{"formula": "Ti₄CO₃", "sg": "No. 221", "xc": "r2SCAN", "remark": "doubtful: the cell and its end members may not have kept one structure", "energy of mixing from TiC and TiO in the Fm-3m structure [meV/atom]": -90.42}